With PBEsol, we obtain for Al2BN3 [P3m1, #156] (remark: doubtful) a conduction-band effective mass of 0.67 m_0.

With PBE, we obtain for Hf4AuCu [C2/m, #12] a cell volume per atom of 19.7 Å³/atom.

Calculations on a 2D sheet of molybdenum diselenide (MoSe2) (+1% biaxial strain in its plane) with LDA yield a conduction band minimum below the vacuum level of 4.07 eV.

Calculations on InC [P63/mmc, #194] with MACE-MPA-0 (machine-learned potential) yield a min. optical phonon freq. at Γ (imag. as negative) of -42.60 cm-1.